crystal & space group & case & functional & remark & result & expt. \\
\hline
Sn4S5Te2Se & Cm, monoclinic & - & PBEsol & - & mean separation ⟨d⟩ between selenium and its 3 closest neighbors 2.720 Å; mean separation ⟨d⟩ between tellurium and its 3 closest neighbors 2.901 Å & - \\
PtPdSi2 & P21/m, monoclinic & (010) surface, film thickness 5.4 Å & PBE & - & mean distance to the closest neighbouring atom 2.400 Å; z_max − z_min of the slab's atomic positions 3.409 Å; shortest interatomic distance 2.377 Å & - \\
MnFeNi2 & Pmmm, orthorhombic & - & MEAM (force field) & not the ground state & min. optical phonon freq. at Γ (imag. as negative) 125.1 cm^-1 & - \\
InAlSb2 & R3m, rhombohedral & sulfur substituting for antimony (next to 3 Al and 1 In), 1/14 substitution & PET-OMAD-S (machine-learned potential) & - & substitution energy -0.52 eV & - \\
LaPt4In & F-43m, cubic & neutral indium-on-platinum antisite, 24-atom supercell & PBEsol & - & average outward displacement of the defect's nearest neighbors -0.009 Å; largest displacement of a host atom 0.164 Å & - \\
Cu2InScO4 & P-3m1, trigonal & (11-20) surface, film thickness 6.5 Å & HSE06 & - & VBM depth below vacuum 5.13 eV & - \\
Ga2AlAs2Sb & Pmn21, orthorhombic & (100) surface, film thickness 4.1 Å & PBEsol & - & surface energy γ 0.55 J/m2 & - \\
Sn2S2SeTe & P3m1 & Br substituting for Te, under -2% of biaxial strain in the (0001) plane (on the ordered crystal's own axes), 1 in 4 & PBE+D3(BJ) & - & cell length a 3.715 Å; lattice parameter c 12.36 Å; average of the 3 shortest interatomic distances from the doping site 2.928 Å; per-atom volume change ΔV/V0 -0.087 % & - \\
SnGeO4 & Cmmm, orthorhombic & (010) surface, film thickness 13.3 Å & vdW-DF2 & doubtful: it includes the strain energy of another functional's geometry & surface energy γ 0.92 J/m2 & - \\
In7As6Sb & R3m, rhombohedral & mercury substituting for indium (site 1 of 7), 14.3% Hg-doped & HSEsol & doubtful & total magnetization of the cell 0.250 μ_B; largest local magnetic moment (spin contribution) 0.105 μ_B & - \\
SnSi2 & P3m1, trigonal & neutral silicon vacancy (next to 1 Si and 3 Sn), supercell of 24 atoms, under silicon-rich conditions & MACE-MPA-0 (machine-learned potential) & - & E_f 1.09 eV & - \\
Mg3I5Cl & P31m, trigonal & - & rev-vdW-DF2 & - & bulk modulus 17 GPa & - \\
InGa2AlO6 & R3, rhombohedral & neutral indium vacancy, 40-atom supercell, elemental reference states & MACE-MPA-0 (machine-learned potential) & - & E_f 7.29 eV & - \\
SnSb2Se2Te2 & R3m, rhombohedral & - & r2SCAN+rVV10 & - & cell length a 4.187 Å; lattice parameter c 41.39 Å & - \\
WMoSe4 & - & freestanding sheet & r2SCAN+rVV10 & - & VBM depth below vacuum 5.47 eV & - \\
NiFe & R-3m, rhombohedral & neutral iron vacancy, 32-atom supercell & PBE & - & density of states within about 0.4 eV of the Fermi energy 1.113 states/eV per atom; electron spin polarization in an energy window around EF -54.28 %; total magnetization of the cell 49.1 μ_B; largest local magnetic moment (spin contribution) 2.602 μ_B & - \\
In3GaSe4 & P3m1, trigonal & phosphorus substituting for selenium (site 1 of 4), 1/16 substitution & PET-OMat-S+D3(BJ) (machine-learned potential) & - & substitution energy 1.54 eV & - \\
rutile MnF2 & P42/mnm & neutral H interstitial, 24-atom cell & PBEsol & doubtful: the cell's symmetry or starting geometry may have kept it from a lower structure & total magnetization of the cell 0.247 μ_B & - \\
WMoSeTe3 & C2/m, monoclinic & freestanding sheet, 2-layer stack & PW91 & - & VBM depth below vacuum 4.52 eV & - \\
AlN & F-43m, cubic & (110) surface, film thickness 9.3 Å & PBE & - & VBM depth below vacuum 5.65 eV & AlN (P63mc): ionisation energy 9.5 eV (air-exposed epitaxial film, unchanged after sputter and anneal, synchrotron ARUPS) \\
PtPdSi & I-4m2 & (100) surface, 10.2 Å film & PW91 & - & density of states within about 0.2 eV of the Fermi energy 0.375 states/eV per atom & - \\
InP & P63/mmc, hexagonal & (10-10) surface, film thickness 6.7 Å & PET-OMat-S (machine-learned potential) & - & surface energy γ 0.48 J/m2 & InP (F-43m): surface energy 0.86 J/m² (single crystal, (110) face, indentation bend fracture) \\
SiC & P3m1, trigonal & (11-20) surface, film thickness 9.3 Å & PBE & - & surface energy γ 2.54 J/m2 & SiC (hexagonal, P63mc): mean surface energy 3 J/m² \\
BaSi2 & P6/mmm, hexagonal & (11-20) surface, film thickness 16.4 Å & LDA & - & work function 3.29 eV & - \\